[PBEsol] rutile HfO2 [P42/mnm]: energy relative to the Pbca structure = 45.11 meV/atom
[LDA] hexagonal palladium disulfide (PdS₂) [P6₃/mmc]: energy relative to the Pbca structure = 379.2 meV/atom
[MACE-MPA-0 (machine-learned potential)] anatase (titanium dioxide): energy relative to the Pbca structure = -14.72 meV/atom